Simulation summary

At the WC level, a (100) thin film of AgLaAsF (about 8 Å thick (on the ordered crystal's own axes), with Cl for the outermost F) shows an average DOS within approximately ±0.2 eV of the Fermi level of 0.260 states/eV per atom.
At the r²SCAN level, trigonal GaCu4Pt(11-20) surface (P-3m1) (6.2 Å film) shows an average DOS within approximately ±0.2 eV of the Fermi level of 0.351 states/eV per atom.
At the r2SCAN+rVV10 level, monoclinic Co2Sc5(001) surface (C2/c) (6.3 Å film) shows an average DOS within approximately ±0.2 eV of the Fermi level of 1.029 states/eV per atom.
At the HSE level, rhombohedral GaCuAu2Sc4 (R-3m) shows an average DOS within approximately ±0.2 eV of the Fermi level of 0.472 states/eV per atom.
According to PBEsol+SOC, cubic HgEu (Pm-3m) has an average DOS within approximately ±0.2 eV of the Fermi level of 2.070 states/eV per atom, a maximum local spin moment of 6.518 Bohr magnetons and a maximum magnitude of the site-projected orbital moment of 0.347 Bohr magnetons.
According to mBEEF, Ti3NSe (Cmcm) has an average DOS within approximately ±0.2 eV of the Fermi level of 0.622 states/eV per atom.
According to GGA-PBEsol, a (10-10) thin film of Sn2Hf6Ge (about 13 Å thick (on the ordered crystal's own axes), with Pb for the outermost Sn) has an average DOS within approximately ±0.2 eV of the Fermi level of 0.863 states/eV per atom.
According to GGA-PBEsol, hexagonal In5NiY3(10-10) surface (P-62m) (19.1 Å film) has an average DOS within approximately ±0.2 eV of the Fermi level of 0.500 states/eV per atom.
At the GGA-PBEsol level, tetragonal AlRu2Ti (P4/mmm) shows an average DOS within approximately ±0.2 eV of the Fermi level of 0.641 states/eV per atom and an average v_F of 3.859 10⁵ m/s.
At the GGA-PBEsol level, Ag3Cu (P4/mmm) shows an average DOS within approximately ±0.2 eV of the Fermi level of 0.275 states/eV per atom and an average v_F of 10.13 10⁵ m/s.
According to PBEsol+SOC, tetragonal RhTa (P4/nmm) has an average DOS within approximately ±0.2 eV of the Fermi level of 0.881 states/eV per atom.
According to optPBE-vdW, orthorhombic Pd3PtMg2(010) surface (Cmmm) (6.1 Å film) has an average DOS within approximately ±0.2 eV of the Fermi level of 0.801 states/eV per atom.
According to r²SCAN, orthorhombic RuTa2Sc(010) surface (Immm) (6.7 Å film) has an average DOS within approximately ±0.2 eV of the Fermi level of 1.001 states/eV per atom.
At the LDA level, orthorhombic Mn2La3N5(100) surface (Immm) (3.6 Å film) (remark: not the ground state) shows an average DOS within approximately ±0.2 eV of the Fermi level of 0.301 states/eV per atom, a spin polarization P close to the Fermi level of 40.82 % and a maximum local spin moment of 3.643 Bohr magnetons.
According to HSE, cubic ZrB12(001) surface (Fm-3m) (11.0 Å film) has an average DOS within approximately ±0.2 eV of the Fermi level of 0.118 states/eV per atom.
At the HSE level, tetragonal Cr3B2 (P4/mbm) shows an average DOS within approximately ±0.2 eV of the Fermi level of 0.493 states/eV per atom.
According to HSE, monoclinic ZnCu3Pt(001) surface (C2/m) (16.5 Å film) has an average DOS within approximately ±0.2 eV of the Fermi level of 0.235 states/eV per atom.
According to rMS-RPBEl, the (11-20) surface of Mg4IrPtSi2 (P-6m2) (10.5 Å film) has an average DOS within approximately ±0.2 eV of the Fermi level of 0.283 states/eV per atom.
According to r2SCAN+rVV10, tetragonal Fe4Mn3(101) surface (I4/mmm) (8.2 Å film) has an average DOS within approximately ±0.2 eV of the Fermi level of 0.813 states/eV per atom and a spin polarization P close to the Fermi level of -57.39 %.
At the HSE level, hexagonal GaV2C(10-10) surface (P63/mmc) (7.5 Å film) shows an average DOS within approximately ±0.2 eV of the Fermi level of 0.476 states/eV per atom.
According to r2SCAN+D3(BJ), hexagonal PdRhAs(10-10) surface (P-62m) (16.7 Å film) has an average DOS within approximately ±0.2 eV of the Fermi level of 0.324 states/eV per atom.
At the mBEEF level, orthorhombic NiCoZrHf (Amm2) shows an average DOS within approximately ±0.2 eV of the Fermi level of 0.804 states/eV per atom and an average v_F of 2.891 10⁵ m/s.
At the rVV10 level, a 2D sheet of monoclinic NiCoMnSe3 (P21/m) (2 layers) (remark: doubtful) shows an average DOS within approximately ±0.2 eV of the Fermi level of 0.647 states/eV per atom, a spin polarization P close to the Fermi level of 25.87 % and a maximum local spin moment of 2.774 Bohr magnetons.
At the r²SCAN level, monoclinic Al3CuY2(010) surface (Cm) (4.4 Å film) (remark: doubtful) shows an average DOS within approximately ±0.2 eV of the Fermi level of 0.666 states/eV per atom.